DFT results

At the r²SCAN level, 197Au Mössbauer spectroscopy of Nb2AuZn in P21/m shows an Au quadrupole splitting of -1.74 mm/s, an Au-site V_zz of -16.2 ×10²¹ V/m² and a (V_xx − V_yy)/V_zz at the Au site of 0.26.
At the r²SCAN level, 197Au Mössbauer spectroscopy of Hf4PdAu in P4/mmm shows an Au quadrupole splitting of -2.35 mm/s, an Au-site V_zz of -22.2 ×10²¹ V/m² and a (V_xx − V_yy)/V_zz at the Au site of 0.00.
At the r²SCAN level, 193Ir Mössbauer spectroscopy of Co3Ir in Pmm2 shows an Ir quadrupole splitting of 0.76 mm/s, an Ir-site V_zz of 4.47 ×10²¹ V/m² and a (V_xx − V_yy)/V_zz at the Ir site of 0.78.
At the r²SCAN level, 197Au Mössbauer spectroscopy of AuZn12Ga6 in R-3 shows an Au quadrupole splitting of 2.91 mm/s, an Au-site V_zz of 27.5 ×10²¹ V/m² and a (V_xx − V_yy)/V_zz at the Au site of 0.00.
At the r²SCAN level, the 193Ir Mössbauer spectrum of La2Rh3Ir2B4 in Fmmm shows an Ir quadrupole splitting of 2.60 mm/s, an Ir-site V_zz of 16.7 ×10²¹ V/m² and a (V_xx − V_yy)/V_zz at the Ir site of 0.19.
At the r²SCAN level, 197Au Mössbauer spectroscopy of Ca5Cu2Au in I4/mcm shows an Au quadrupole splitting of -1.51 mm/s, an Au-site V_zz of -14.2 ×10²¹ V/m² and a (V_xx − V_yy)/V_zz at the Au site of 0.00.
According to r²SCAN, the 197Au Mössbauer spectrum of CaAu6In in Pm-3 has an Au quadrupole splitting of -2.93 mm/s, an Au-site V_zz of -26.8 ×10²¹ V/m² and a (V_xx − V_yy)/V_zz at the Au site of 0.44.
According to r²SCAN, 193Ir Mössbauer spectroscopy of Ag2PdIrF8 in P-1 has an Ir quadrupole splitting of -3.68 mm/s, an Ir-site V_zz of -23.5 ×10²¹ V/m² and a (V_xx − V_yy)/V_zz at the Ir site of 0.31.
At the r²SCAN level, the 197Au Mössbauer spectrum of La2AuGa12 in P4/nbm shows an Au quadrupole splitting of 0.69 mm/s, an Au-site V_zz of 6.48 ×10²¹ V/m² and a (V_xx − V_yy)/V_zz at the Au site of 0.00.
At the r2SCAN+rVV10 level, 193Ir Mössbauer spectroscopy of RbCoIrCl6 in C2 shows an Ir quadrupole splitting of 0.32 mm/s, an Ir-site V_zz of 2.09 ×10²¹ V/m² and a (V_xx − V_yy)/V_zz at the Ir site of 0.14.
At the r²SCAN level, 197Au Mössbauer spectroscopy of AuGe in Fddd shows an Au quadrupole splitting of 0.99 mm/s, an Au-site V_zz of 9.35 ×10²¹ V/m² and a (V_xx − V_yy)/V_zz at the Au site of 0.10.
At the r²SCAN level, 197Au Mössbauer spectroscopy of Mg5RhAu2 in Pbam shows an Au quadrupole splitting of 1.97 mm/s, an Au-site V_zz of 18.6 ×10²¹ V/m² and a (V_xx − V_yy)/V_zz at the Au site of 0.01.
At the r²SCAN level, 197Au Mössbauer spectroscopy of Ba8RhPt2Au in P2/m shows an Au quadrupole splitting of 1.37 mm/s, an Au-site V_zz of 12.8 ×10²¹ V/m² and a (V_xx − V_yy)/V_zz at the Au site of 0.24.
At the r2SCAN+rVV10 level, 197Au Mössbauer spectroscopy of AuGa2Te4 in P-42m shows an Au quadrupole splitting of -0.86 mm/s, an Au-site V_zz of -8.13 ×10²¹ V/m² and a (V_xx − V_yy)/V_zz at the Au site of 0.00.
At the r2SCAN+rVV10 level, 193Ir Mössbauer spectroscopy of KAg2IrBr8 in P-1 shows an Ir quadrupole splitting of -1.90 mm/s, an Ir-site V_zz of -12.0 ×10²¹ V/m² and a (V_xx − V_yy)/V_zz at the Ir site of 0.38.
At the r²SCAN level, the 197Au Mössbauer spectrum of LaAuZn2Ge in Imm2 shows an Au quadrupole splitting of 1.46 mm/s, an Au-site V_zz of 11.9 ×10²¹ V/m² and a (V_xx − V_yy)/V_zz at the Au site of 0.99.
According to r2SCAN+rVV10, 197Au Mössbauer spectroscopy of NaAu(CN3S2)2·3H2O in P-1 has an Au quadrupole splitting of -5.56 mm/s, an Au-site V_zz of -51.9 ×10²¹ V/m² and a (V_xx − V_yy)/V_zz at the Au site of 0.25.
At the r²SCAN level, 197Au Mössbauer spectroscopy of Hf4AuC2Sb in P-6m2 shows an Au quadrupole splitting of -4.82 mm/s, an Au-site V_zz of -45.4 ×10²¹ V/m² and a (V_xx − V_yy)/V_zz at the Au site of 0.00.
According to r²SCAN, 197Au Mössbauer spectroscopy of BaPdAuGe2 in P4/nmm has an Au quadrupole splitting of 0.30 mm/s, an Au-site V_zz of 2.80 ×10²¹ V/m² and a (V_xx − V_yy)/V_zz at the Au site of 0.00.
According to r²SCAN, 197Au Mössbauer spectroscopy of Pd4Ag4Au in I4/mmm has an Au quadrupole splitting of 0.66 mm/s, an Au-site V_zz of 6.26 ×10²¹ V/m² and a (V_xx − V_yy)/V_zz at the Au site of 0.00.
According to r²SCAN, the 197Au Mössbauer spectrum of ZrTiAuIn in P4mm has an Au quadrupole splitting of -2.40 mm/s, an Au-site V_zz of -22.6 ×10²¹ V/m² and a (V_xx − V_yy)/V_zz at the Au site of 0.00.
According to r²SCAN, 193Ir Mössbauer spectroscopy of La6Ni2Ir in P21/c has an Ir quadrupole splitting of 1.80 mm/s, an Ir-site V_zz of 11.2 ×10²¹ V/m² and a (V_xx − V_yy)/V_zz at the Ir site of 0.49.
According to r²SCAN, the 197Au Mössbauer spectrum of PdAuSn4 in P4/mmm has an Au quadrupole splitting of -0.05 mm/s.
At the r²SCAN level, the 193Ir Mössbauer spectrum of LiIrF6 in R-3 shows an Ir quadrupole splitting of 7.01 mm/s, an Ir-site V_zz of 45.4 ×10²¹ V/m² and a (V_xx − V_yy)/V_zz at the Ir site of 0.10.
According to r²SCAN, 197Au Mössbauer spectroscopy of Ca5CuAu2 in Pbam has an Au quadrupole splitting of 0.41 mm/s, an Au-site V_zz of 3.60 ×10²¹ V/m² and a (V_xx − V_yy)/V_zz at the Au site of 0.64.
At the r²SCAN level, 193Ir Mössbauer spectroscopy of Sc3Ru2Ir in P4/mmm shows an Ir quadrupole splitting of -0.49 mm/s, an Ir-site V_zz of -3.15 ×10²¹ V/m² and a (V_xx − V_yy)/V_zz at the Ir site of 0.00.
According to r2SCAN+rVV10, 197Au Mössbauer spectroscopy of Au2SiTe4 in I-42m has an Au quadrupole splitting of -0.75 mm/s, an Au-site V_zz of -7.08 ×10²¹ V/m² and a (V_xx − V_yy)/V_zz at the Au site of 0.00.
According to r2SCAN+rVV10, 197Au Mössbauer spectroscopy of La2AuInSe5 in Cmc21 has an Au quadrupole splitting of 4.02 mm/s, an Au-site V_zz of 37.3 ×10²¹ V/m² and a (V_xx − V_yy)/V_zz at the Au site of 0.32.
At the r²SCAN level, 197Au Mössbauer spectroscopy of Sc4CuAuC2 in P-6m2 shows an Au quadrupole splitting of 1.45 mm/s, an Au-site V_zz of 13.7 ×10²¹ V/m² and a (V_xx − V_yy)/V_zz at the Au site of 0.00.
At the r²SCAN level, 197Au Mössbauer spectroscopy of La3Ag3Au in Imm2 shows an Au quadrupole splitting of 2.93 mm/s, an Au-site V_zz of 27.6 ×10²¹ V/m² and a (V_xx − V_yy)/V_zz at the Au site of 0.13.
At the r²SCAN level, 193Ir Mössbauer spectroscopy of SrIr3Ge7 in R-3c shows an Ir quadrupole splitting of 1.15 mm/s, an Ir-site V_zz of 6.94 ×10²¹ V/m² and a (V_xx − V_yy)/V_zz at the Ir site of 0.66.
According to r²SCAN, 193Ir Mössbauer spectroscopy of Sc4IrGe8 in Pmm2 has an Ir quadrupole splitting of 0.30 mm/s, an Ir-site V_zz of 1.93 ×10²¹ V/m² and a (V_xx − V_yy)/V_zz at the Ir site of 0.19.